alpha-quartz SiO₂ (P3₂21, #154), N_O–B_Si complex, charge +1, spin 1/2, about C1 symmetry, nucleus: O with 1 B at 1.33 Å and 1 Si at 1.64 Å, 2.44 Å from the atom with the most spin
functional: DD-PBE0 on HSE06 geometries
isotropic part of the ¹⁷O hyperfine tensor: -4.91 MHz
anisotropic ¹⁷O hyperfine coupling constant b (A∥ = a + 2b): -3.85 MHz
¹⁷O quadrupolar coupling constant C_Q: -5.84 MHz
spin density integrated over the atom's Voronoi cell: 0.019 electrons

MgO (Fm-3m), interstitial C, neutral, 2 unpaired electrons
functional: HSE
smallest eigenvalue of the on-site force-constant matrix of C: 11.2 eV/Å²
on-site force constant of C along the intermediate principal axis: 11.2 eV/Å²
C self-force constant along the stiffest principal axis: 64.8 eV/Å²

B at the (10-13)[1-210] symmetric tilt grain boundary in hcp Ru, one solute atom per 0.67 nm²
functional: GGA-PBEsol
remark: only its sign in r2SCAN was checked against measurements
Rice-Wang strengthening energy per solute atom (positive = strengthening, negative = embrittling), solute in its most stable site on either fracture surface: 0.16 eV

non-crystalline In-Ga oxide of metal composition In:Ga = 3:1, Ga atom (bonded to 4 O; 3.22 Å from the defect) at interstitial H (charge -1; as H on metal; nearest metals In at 1.7 Å, Ga at 2.3 Å, In at 3.0 Å, Ga at 3.2 Å and Ga at 3.2 Å)
functional: LAK on r2SCAN geometries
remark: such values missed their lab check; a learned potential made the glass; the structure isn't a minimum in HSE06; usually not the lowest form at this charge; includes a lasting rearrangement of the glass
gallium-71 quadrupolar coupling C_Q: 26.9 MHz

clean Si(001)-2×1, reaction H2O(g) → OH* + H* (dissociative adsorption; OH goes to the Si atom and H to the Ge atom) at neighbouring atoms of two dimers in one row (bare Si and bare Ge), 2.36 nm² cell
functional: r2SCAN+rVV10
remark: the path was followed in a higher electronic state
formed O-Si bond length in the final state (FS): 1.65 Å
formed H-Ge bond length in the final state (FS): 1.53 Å

gas-phase dissociation W(NtBu)2(NMe2)⁺ → W(NtBu)(NMe2) + NtBu⁺ (rearranged)
functional: ωB97M-V//ωB97X-D3(BJ)
remark: not checked against measurements; a ground state's spin is unsure
E_diss at 0 K: 5.13 eV

CH₂* dissociation to CH* + H* over the hexagonal MoSi₂(10-11) surface with Si termination
functional: RPBE//rev-vdW-DF2
forward activation barrier from the adsorbed reactant: 0.96 eV

rutile GeO2 (P42/mnm), Si on Ge's site next to a vacancy of O, charge +2
functional: r²SCAN
average Bader charge of 4 O atoms 1.9 Å from the defect center: -1.41 e
net atomic charge from Bader analysis for one O atom 2.8 Å from the center of the defect: -1.45 e
Ge Bader charge averaged over 2 atoms of the type with the lower signed value among 2 types 2.9 Å from the defect center: 2.51 e
Ge Bader charge averaged over 2 atoms of the type with the higher signed value among 2 types 2.9 Å from the defect center: 2.57 e
average Bader charge of 2 O atoms 3.1 Å from the defect center: -1.27 e
average Bader charge of 5 O atoms 3.3 Å from the defect center: -1.27 e

EtOH adsorbed on bare NiAl(110), coverage 1.08 × 10¹⁴ cm⁻², molecular state
functional: r2SCAN+rVV10
remark: this method missed its lab check
ΔE_ads (negative means binding): -0.88 eV

Si nitride Si-N bond cleavage by HF + H₃O⁺ (Si(NH₂)₃-NH₂ cluster, water as solvent), 3 additional explicit water molecules, 1 M preassociated etchant, associative pathway
functional: r2SCAN-D4/SMD//B3LYP-D4
remark: this method missed its lab check
Gibbs free energy of association of the separated reactants into the reactant complex at 25 °C: -49.2 kJ/mol
relative Gibbs energy of TS1 (Si-O formation, 25 °C, separated reactants taken as zero): -37.7 kJ/mol
Gibbs free energy of the first intermediate (adduct) relative to the separated reactants at 25 °C: -83.6 kJ/mol
G(TS2) − G(separated reactants) for H transfer at 25 °C: -75.1 kJ/mol
Gibbs free energy of the second intermediate (adduct) relative to the separated reactants at 25 °C: -108.6 kJ/mol
ΔG(TS3, 2 H transfers) vs. separated reactants at 25 °C: -102.3 kJ/mol

V_O defect in amorphous In-Ga-Zn oxide, In/Ga/Zn = 1/4/1, 174-atom cell, configuration 6
functional: HISS + transition-state theory with r2SCAN prefactors
remark: a learned potential made the glass; not checked against measurements; the highest saddle's energy is only estimated
defect diffusivity at 100 °C in charge state +2, as log10(D in cm²/s): -29.5
defect diffusivity at 200 °C in charge state +2, as log10(D in cm²/s): -23.6
defect diffusivity at 300 °C in charge state +2, as log10(D in cm²/s): -19.7
defect diffusivity at 400 °C in charge state +2, as log10(D in cm²/s): -17.0

SiBr2N(CH3)2 adsorbed on Si-terminated ZrSi2(021) (axes c < a < b)
functional: rev-vdW-DF2
adsorbate net charge from Bader charge analysis: -0.30 e
work function change upon adsorption at one adsorbate per 0.92 nm²: -0.56 eV
harmonic ν_max of the adsorbate: 3036 cm-1

trifluoroacetylacetone (enol) adsorbed on fluorinated monoclinic HfO2(-111), with 18.3 F per nm², coverage 0.76 × 10¹⁴ cm⁻², molecular state
functional: HSE06-D3//r2SCAN+rVV10
remark: not checked against measurements; the surface is metastable, as it has a lower form; a bond of the surface opens
ΔE_ads (negative means binding): -1.34 eV

bare RuAl (110) substrate, C atom (bonded to 2 H and 2 C) of intact adsorbed CpH, coverage 1.00 × 10¹⁴ cm⁻²
functional: r2SCAN ΔSCF on r2SCAN+rVV10 geometries
remark: its lab check passed, but had no case like this
C 1s binding energy (referenced to the Fermi level, calibrated to one measured line): 284.36 eV

reaction cod* → cyclo[CCH2CH2CHCHCH2CH2CH]* + H* on Si-terminated IrSi(011) (axes b < a < c), cod: 1,5-cyclooctadiene
functional: harmonic transition-state theory on optB88-vdW//rev-vdW-DF2
remark: the same calculation in rev-vdW-DF2 missed its lab check on barriers
log10 of the rate constant of the forward reaction in s⁻¹ at 200 °C: 3.5
log10 of the rate constant of the forward reaction in s⁻¹ at 300 °C: 5.3
log10 of the rate constant of the forward reaction in s⁻¹ at 400 °C: 6.5
300 °C reverse rate constant per site at unit coverages, log10(k/s⁻¹): 8.7
log10 γ at 300 °C, γ = reaction probability per gas-surface collision: -0.4

additional F atom in a-W₂N, avg. over cells, w/o ZPE
functional: PBEsol on rescaled r2SCAN geometries
remark: not checked against measurements; the glass itself settled at a site, which makes this unsure; a most stable site has a host atom moved to another place, and a lower one may have been missed; a cell of the glass isn't fully settled; leaves out a cell with no converged saddle; for H in metallic glasses such barriers are mostly above the measured ones; a learned potential made the glass
diffusion activation energy E_D: 2.91 eV

CH₃N(CH)CH₂* dissociation to CH₃N(CH)CH* + H* at the (111) surface of nickel
functional: RPBE//rev-vdW-DF2
forward activation barrier from the adsorbed reactant: 0.59 eV

theta-Al₂O₃, V_Al–N_O complex, ground-state configuration in each charge state
functional: DD-r2SCAN
remark: the supercell may bias an open shell's anisotropy; not checked against measurements
algebraically smallest eigenvalue of P_ij, the elastic dipole tensor, in the 0 charge state (positive if the crystal expands): -3.1 eV
middle principal value of the elastic dipole tensor P_ij at q = 0 (positive = expands the crystal): -2.7 eV
maximum eigenvalue of the elastic dipole tensor P_ij for q = 0 (positive = expansive): 18.9 eV

gaseous MnO(OH)2, name: dihydroxooxomanganese
functional: binary-encounter-Bethe (BEB) theory on Hartree-Fock orbitals with an ωB97M-V threshold
remark: not checked against measurements; its ionization threshold is unsure; Hartree-Fock's electronic state may differ from DFT's
total ionisation cross section σ_ion for 100 eV electrons: 7.40 Å²
total ionisation cross section σ_ion for 200 eV electrons: 6.66 Å²
total ionisation cross section σ_ion for 500 eV electrons: 4.36 Å²
total ionisation cross section σ_ion for 1000 eV electrons: 2.77 Å²

β-Si3N4(0001) with 6.0 OH and 6.0 NH per nm², ethanol adsorbed, 1.50 nm² cell
functional: transition-state theory on HSE06-D3(BJ)//r2SCAN+rVV10
remark: not checked against measurements; the slab has a lower form
activation energy of non-dissociative desorption at 250 °C (Arrhenius): 0.64 eV
log10 k_des (k_des in s⁻¹) for desorption of the intact molecule at 150 °C: 9.1
log10 k_des (k_des in s⁻¹) for desorption of the intact molecule at 250 °C: 10.6
log10 k_des (k_des in s⁻¹) for desorption of the intact molecule at 350 °C: 11.5
log10 k_des (k_des in s⁻¹) for desorption of the intact molecule at 450 °C: 12.2

amorphous In2O3, O atom (neighbours In at 2.06 Å (which has 5 O), In at 2.15 Å (6 O), In at 2.17 Å (5 O)), defect-free, quenched sample 4, 1 eV broadening, energy scale calibrated to ZnO's measured peak
functional: r2SCAN with a full core hole
remark: such values missed their lab check; a learned potential made the glass
leading-edge position of the O K-edge XAS at σ_abs = 0.25 Mb: 530.65 eV
centroid energy of the O K-edge absorption spectrum between 528 and 548 eV: 538.35 eV
energy of the 1st of 4 peaks in the oxygen K-edge X-ray absorption spectrum: 532.6 eV
O K-edge absorption peak energy (2nd of 4 peaks): 536.8 eV
energy position of peak 3 of 4 in the O K-edge absorption spectrum: 541.7 eV
position of the 4th of 4 absorption peaks at the O K edge: 546.5 eV

surface reaction Al(CH₃)₃* + TiF₄* → Al(CH₃)₃F* + TiF₃* on the Al-terminated γ-TiAl(110) surface
functional: RPBE//rev-vdW-DF2
remark: this method puts whole depositions too far uphill; may include the slab's own magnetism
ΔE_rxn (species adsorbed separately): 0.39 eV

reaction MoHCp(CO)2* → MoH(CO)2* + (Cp)* on Mo(110)
functional: optB88-vdW//rev-vdW-DF2
remark: the same calculation in rev-vdW-DF2 missed its lab check; a lower path, on which other bonds change too, may exist; DFT didn't follow the whole path
forward activation barrier from the adsorbed reactant: 2.01 eV

gas-phase dissociative electron attachment e⁻ + AsH2(tBu) → AsH2⁻ + tBu
functional: PBE0-D3(BJ)//ωB97X-D3(BJ)
remark: not checked against measurements
0 K thermochemical limit for the reaction: 1.11 eV